Simulation summary

Crystal, System, Method, Remark, Result
vacuum-separated HfO₂ (001) slab containing 6 cation planes and constructed from the non-centrosymmetric orthorhombic structure (space group Pca2_1), "biaxially strained by -1.5%, positive and negative faces capped with OH⁻ and H⁺ respectively, 1 of each per 25 Å² cell, polar axis [001]", LDA on r²SCAN+rVV10 geometries, not checked against measurements, "specific surface energy (mean of both faces, relative to the equally strained crystal and free H2O at 0 K) 1.38 J/m^2; energy relative to the bulk monoclinic (P21/c) phase without strain and free H2O at 0 K 414.4 meV per cation; ΔE_bulk of the parent crystal at the same strain vs. the strain-free m-phase (P21/c) 49.7 meV per cation"
isolated slab with 5 metal-atom layers built from bulk P21/c ZrO₂ in the (111) orientation, "surface oxygen replaced by fluorine (2 F per O), 1 O exchanged per side per 49 Å²", r²SCAN on r²SCAN+rVV10 geometries, not checked against measurements, "specific surface energy (mean of both faces, relative to the crystal and free HF and H2O at 0 K) 0.58 J/m^2; E_rel w.r.t. bulk monoclinic P21/c, HF(g) and H₂O(g) at 0 K 178.0 meV per cation; reaction energy ΔEr of the pristine film with HF, releasing H₂O, per O replaced by 2 F (negative if favourable) -2.354 eV; absolute difference in E_vac between the top and bottom surfaces 0.00 eV"